DFT results

At the PBEsol+D3(BJ) level, orthorhombic Mg2CdSe3 (No. 36) (remark: doubtful: it includes the strain energy of another functional's geometry) shows a CdSe–MgSe mixing energy (P63mc endmembers as reference) of 2.456 meV/atom.